Within MACE-MPA-0 (machine-learned potential), tetragonal KHBr₂ [#140] (+3% [001]/[100] shear strain) is found to have an energy difference ΔE with respect to the unstrained lattice of 0.371 meV atom⁻¹ and a shear stress of 0.137 GPa.
Within MEAM (force field), Pt2Al [Pmma] (-1.5% biaxial strain in the (001) plane) is found to have an energy difference ΔE with respect to the unstrained lattice of 7.005 meV atom⁻¹ and a mean in-plane stress (negative in compression) of -5.117 GPa.
Within PET-MAD-S 1.6+D3(BJ) (machine-learned potential), orthorhombic LiCaCl₃ [#36] (+3.38% [001]/[010] shear strain) is found to have an energy difference ΔE with respect to the unstrained lattice of 1.142 meV atom⁻¹ and a shear stress of 0.500 GPa.
hexagonal Nb₆CuAsP [#174] (+2.4% biaxial strain parallel to (0001), zero out-of-plane strain) was studied in PET-MAD-S 1.6 (machine-learned potential), where its energy difference ΔE with respect to the unstrained lattice equals 23.36 meV atom⁻¹ and its mean in-plane stress (negative in compression) equals 8.745 GPa.